DFT results

α-cristobalite SiO2(101) surface with 4.9 single silanol groups per nm², band of the O-H stretch of hydrogen-bonded OH bonded to Si (the lower in wavenumber of 2 such; one mode per cell) at the reacting site after the step O-Ru(EtCp)* + N2H4 → O-Ru(NHNH2)* + EtCpH (earlier: Ru(EtCp)(dmpd) binds at O-H and loses dmpd as Hdmpd; dmpd = 2,4-dimethylpentadienyl), 1.6 nm² cell | r2SCAN+rVV10 (remark: such values missed their lab check in r2SCAN+rVV10; the product may have lower forms) | wave number (harmonic): 2637 1/cm | harmonic frequency ω of the deuterated analog (D for H): 1942 1/cm